Task: estimate the PBE result for CdZnAl4O8 (F-43m) (remark: doubtful).
Answer: hole mass (harmonic mean over directions) 0.887 m_e

Task: estimate the LDA result for As2S2Te (I41md) (remark: doubtful: it relaxed to a cell whose proportions differ from the given one's by over 8%).
Answer: hole mass (harmonic mean over directions) 0.442 m_e

Task: estimate the r2SCAN result for Pb3Ti2SnO9 (P4mm).
Answer: hole mass (harmonic mean over directions) 0.626 m_e

Q: What does PBE give for ordered LaCl1.5Br1.5 (Pm) ([010]–[001] shear strain: +5.4%)?
A: The hole mass (harmonic mean over directions) is 0.996 m_e, the energy relative to the unstrained cell is 5.767 meV/atom and the shear stress is 1.141 GPa.

Task: estimate the PBE result for SiGe3N4O2 (P1) (-0.8% uniaxial strain along [010]) (remark: doubtful).
Answer: hole mass (harmonic mean over directions) 2.761 m_e

Task: estimate the r²SCAN+D3(BJ) result for WMoSe2Te2 (P-6m2) (+1.5% biaxial strain in (0001), no Poisson relaxation) (remark: doubtful: the gap is so narrow that the bands may be inverted).
Answer: hole mass (harmonic mean over directions) 0.591 m_e

Measurements on GaP (F-43m) at ambient pressure find a hole mass of 0.5 m_e (mean value).
Task: estimate the GLLB-SC result for GaP (R-3m) (at p = 12 GPa).
Answer: hole mass (harmonic mean over directions) 0.271 m_e

Experimentally, PbSe (halite, Fm-3m) at ambient pressure has a hole mass of 0.34 m_e.
Q: What does PBEsol give for B1 PbSe (at p = 1 GPa) (remark: doubtful: the gap is so narrow that the bands may be inverted)?
A: The hole mass (harmonic mean over directions) is 0.092 m_e.

Task: estimate the mBJ result for HgS (P63mc).
Answer: hole mass (harmonic mean over directions) 0.229 m_e

Q: What does LDA give for GeZrSi2O8 (I-4m2)?
A: The hole mass (harmonic mean over directions) is 1.885 m_e.

Q: What does PBE give for SnSi6C7 (I-4m2) ((001) in-plane biaxial strain of -2%) (remark: doubtful)?
A: The hole mass (harmonic mean over directions) is 0.762 m_e.

Q: What does PBEsol give for Pt3ZnO6 (Cmmm) (ε_[100] = +1%, uniaxial) (remark: doubtful)?
A: The hole mass (harmonic mean over directions) is 0.852 m_e.